Calculated properties

We ran r2SCAN on HSE06 geometries on a substitutional Nb impurity at the Zr site adjacent to a F interstitial defect in monoclinic ZrO2 (charge -1, spin 1/2, about C1 symmetry, nucleus: O with 3 Zr at 2.16 to 2.26 Å and 1 Nb at 2.19 Å, 2.19 Å from the atom with the most spin) (remark: in a test radical the isotropic part was over 25% off the all-electron value) and found that its Fermi contact hyperfine coupling a_iso of ¹⁷O is -2.56 MHz and its anisotropic ¹⁷O hyperfine coupling constant b (A∥ = a + 2b) is -3.58 MHz.
When a V_N–F pair near the SiO2/GaN heterointerface on the polar faces (d = 5.9 Å into GaN, interface 2: N-polar GaN(000-1)/SiO2) is calculated with DFT-HSE06 (remark: one site in one model; an unsure charge correction; not checked against measurements), the F binding energy (positive if bound) relative to interstitial F 4.9 Å into GaN, Fermi level at the GaN VBM is 6.79 eV.
When a substitutional N impurity at the O site in bixbyite Sc2O3 (spin-polarized, total moment 1 μB at charge state +4 and 2 μB at charge state +3, not the lowest-energy structure but a metastable one at charge state +4) is calculated with HISS (remark: may be a broken-symmetry spin state; one charge is never the lowest (negative U); an unsure charge correction; such values missed their lab check), the emission FWHM at 0 K for electron capture in charge state +4 is 0.68 eV.
We ran rev-vdW-DF2 with HSE06 band edges on H on Se's site in MgZn3Se4 (P-43m) (an ordered alloy, with the pure elements as reservoirs) (remark: not checked against measurements) and found that its ΔH_f (E_F = E_VBM + E_g/2) is 2.57 eV and its equilibrium charge state for a mid-gap Fermi level is 1 e.